DFT results

With r2SCAN+rVV10, we obtain for the hexagonal TaB₂ (10-12)/cubic CdF₂ (111) interface, fit 3 a smallest cross-interface atomic separation of 2.06 Å and a dipole-induced potential shift at the interface of -0.203 eV.
Calculations on Pm-3m CuAu3(100) on Fm-3m SrO(100) with r2SCAN+rVV10 with HSE06 band edges (remark: this method failed a lab check: a barrier's change between two metals on one substrate) yield an electron barrier height of 2.49 eV and a hole barrier height of 2.29 eV.